Simulation summary

formula & system & functional & remark & reaction energy per added molecule (on going from 3.64 to 4.55 per nm², negative if favourable) [eV] & reaction energy per added molecule (on going from 4.55 to 5.21 per nm², negative if favourable) [eV] \\
\hline
pristine Cu(111) & ordered monolayer of the amine C6H7N (R-NH2 → RNH2*, R = phenyl) & BEEF-vdW on rev-vdW-DF2 geometries & not checked against measurements; a small difference, which magnifies errors; at one density or more, not every molecule is bonded to the surface & -0.5 & 0.2 \\